First-principles data

With r²SCAN, we obtain for the (11-21) surface of AlGeP (P3m1) (remark: may be polar) a specific surface energy of 1.16 J m-2. Calculations on Ag2F7Hf (C2/c, monoclinic) with r²SCAN yield a volume of 11.9 Å3/atom. Calculations on Cl4CsMnTl (P21/m, monoclinic) with r2SCAN+U+rVV10 yield a largest local moment of 4.28 μB, a magnetization of 0.00 T and an energetic preference for ferromagnetism over the lowest-lying alternative ordering of -1 meV per magnetic atom. Calculations on thortveitite-type As2Cu2O7 with r2SCAN+U yield a largest local moment of 0.74 μB, a magnetization of 0.00 T and an energetic preference for ferromagnetism over the lowest-lying alternative ordering of -13 meV per magnetic atom. Calculations on AgBr6Rb2Rh (P-3m1, trigonal) with r2SCAN+rVV10 yield a net magnetic moment μ of 0.00 Bohr magnetons per atom. With HSE06, we obtain for In3AsTe6 (P-1) a N_v*K* (electrons, HSE06) of 1.9, a HSE06 electron effective mass along the lightest direction of 0.24 m0, a maximum eigenvalue of the electron effective mass tensor at the HSE06 level of 0.88 m0, a minimum same-k energy spacing from the lowest conduction band to the next near the conduction band minimum in HSE06 of 0.12 eV, an assured n-type complexity factor calculated with the HSE06 hybrid functional of 1.9 and an assured m*_DOS,e (HSE06) of 0.55 m0. With r2SCAN+rVV10, we obtain for Mg3SeTe2 (Cc, monoclinic) a BTE-calculated LTC along the a axis at room temperature using r2SCAN of 8.99 W/mK, a κ_lat,b (300 K, BTE, r2SCAN) of 7.85 W/mK, a lattice thermal conductivity along [001] at room temperature obtained by solving the BTE with r2SCAN force constants of 8.94 W/mK, a phonon mean free path at 50% cumulative lattice thermal conductivity at room temperature (BTE, r2SCAN) of 121.2 nm, an average LTC at room temperature excluding isotope scattering, from r2SCAN Boltzmann transport calculations of 8.89 W/mK and a relative weight of four-phonon processes in the scattering of heat-conducting phonons at room temperature (r2SCAN Boltzmann transport) of 15.3 %. With r²SCAN, we obtain for PtSi2Zr2 (C2/m, monoclinic) a photon-energy span of the hyperbolic band of 0.00 eV, a CIE 1976 a,b chroma of 5, a perceptual lightness L* of 76, a CIELAB red–green component of 0.00, a b* of 5 and a lowest plasma energy ħω_p over all polarisations of 2.71 eV. Calculations on N3TiY2 (P-3m1, trigonal) with r²SCAN yield a rigidity modulus of 140 GPa and a Young's modulus of elasticity of 340 GPa. Calculations on Al4BeCl2Na8O24Si7 (P-4, tetragonal) with HSE06 yield a theoretical minimum vertical gap between the valence and conduction bands of 6.15 eV. Calculations on the (0001) face of BrDyF2 (R-3m, rhombohedral) with r2SCAN+rVV10 yield a specific surface energy of 0.11 J m-2. Calculations on ScSi (Pnma, orthorhombic) with r²SCAN yield a rigidity modulus of 80 GPa and a Young's modulus of elasticity of 192 GPa.